DFT results

* C dangling bond (backed by three Si, a C adatom over a second-layer C) with B in place of the C near the interface of SiO2 on the polar faces of 4H-SiC, 0.4 Å into the amorphous SiO2 from interface 1, the Si face, (0001), of 4H-SiC against SiO2: DFT-HSE06 (remark: one site in one model; not checked against measurements) passivation reaction energy (negative if exothermic) exchanging atoms with α-rhombohedral B and graphite (Fermi level at mid-gap of 4H-SiC) -1.08 eV